Simulation summary

Q: What does PBEsol give for Zn2SeTe [P-4m2] (at 4 GPa) (remark: without LO-TO splitting)?
A: The highest Γ-point phonon frequency is 224 cm⁻¹.

Q: What does PET-OMAD-S (machine-learned potential) give for ScIn2AlN4 [Cmmm] (remark: without LO-TO splitting)?
A: The highest Γ-point phonon frequency is 636 cm⁻¹.